Simulation summary

We ran LDA on Sn impurity in strained Si(001) under Sb (ε = +3.65%, Δμ_Sb = −0.44 eV) and found that its surface energy (E_surf) is 0.864 J/m^2, its clearing chemical potential is -0.960 eV, its average surface stress is 0.411 N/m, its absolute chemical potential offset from the nearest phase boundary is 0.47 eV and its seg. energy is -0.289 eV. When Si in Ge(001) at −1.3% strain under Sb at Δμ = −0.04 eV is calculated with r²SCAN, the surface energy (E_surf) is 0.273 J/m^2, the clearing chemical potential is -0.814 eV, the average surface stress is 0.0710 N/m, the absolute chemical potential offset from the nearest phase boundary is 0.77 eV and the seg. energy is 0.0568 eV.